Calculated properties

Cu3Ni in Cmmm, orthorhombic
functional: DFT-PBEsol
formation energy per atom: 0.05 eV/atom